Simulation summary

We ran GGA-PBEsol on H2N2SnTi (P4mm, #99) (remark: without LO-TO splitting) and found that its highest Γ-point phonon frequency is 900 1/cm. When Cl6Cu2Rh (R-3, #148) is calculated with rVV10 (remark: without LO-TO splitting), the highest Γ-point phonon frequency is 301 1/cm. We ran SevenNet-l3i5 (machine-learned potential) on Al7Pd3 (Im-3m, #229) (remark: without LO-TO splitting) and found that its highest Γ-point phonon frequency is 385 1/cm. When CoPd3Pt3 (R3m, #160) is calculated with SevenNet-0 (machine-learned potential) (remark: without LO-TO splitting), the highest Γ-point phonon frequency is 230 1/cm. We ran GGA-PBEsol on dhcp aluminum (+2.25% biaxial strain in the (0001) plane, other dimensions held) (remark: without LO-TO splitting) and found that its highest Γ-point phonon frequency is 308 1/cm. We ran r2SCAN+D3(BJ) on C2H2N6O4 (P21/c, #14) (at 3 GPa) (remark: without LO-TO splitting) and found that its highest Γ-point phonon frequency is 3212 1/cm. When BiBr6CsMg (P-31c, #163) is calculated with PET-MAD-S 1.6 (machine-learned potential) (remark: without LO-TO splitting), the highest Γ-point phonon frequency is 250 1/cm. We ran vdW-DF2 on Hg2STe2Zn (I-4m2, #119) (remark: without LO-TO splitting) and found that its highest Γ-point phonon frequency is 225 1/cm. We ran PET-MAD-S 1.6 (machine-learned potential) on LaO4W (I41/a, #88) (remark: without LO-TO splitting) and found that its highest Γ-point phonon frequency is 908 1/cm. When C6H4S4 (P-1) (at 1.5 GPa) is calculated with HSE06+D3(BJ) (remark: without LO-TO splitting), the highest Γ-point phonon frequency is 3265 1/cm. We ran PET-MAD-S 1.6+D3(BJ) (machine-learned potential) on I6Na2Pd (R-3, #148) (remark: without LO-TO splitting) and found that its highest Γ-point phonon frequency is 204 1/cm. We ran PET-OMat-S (machine-learned potential) on FeGe3Ir4Mg2 (P-4m2, #115) (remark: without LO-TO splitting) and found that its highest Γ-point phonon frequency is 294 1/cm.